1. HfZr2Se6 (P-3m1): G0W0@r²SCAN (with r²SCAN's spin-orbit coupling added) theoretical minimum direct band gap (G0W0+SOC) 1.89 eV, theoretical difference between the direct and fundamental band gaps (G0W0+SOC) 0.76 eV
2. Ag2SiS3 (P21/c, #14): G0W0@r²SCAN (with r²SCAN's spin-orbit coupling added) theoretical minimum direct band gap (G0W0+SOC) 2.82 eV, theoretical difference between the direct and fundamental band gaps (G0W0+SOC) 0.20 eV
3. chalcopyrite CdGeP2: G0W0@r²SCAN (with r²SCAN's spin-orbit coupling added) theoretical minimum direct band gap (G0W0+SOC) 1.65 eV, theoretical difference between the direct and fundamental band gaps (G0W0+SOC) 0.00 eV
4. CaIn2Se4 (Cccm, #66): G0W0@r²SCAN (with r²SCAN's spin-orbit coupling added) theoretical minimum direct band gap (G0W0+SOC) 2.92 eV, theoretical difference between the direct and fundamental band gaps (G0W0+SOC) 0.13 eV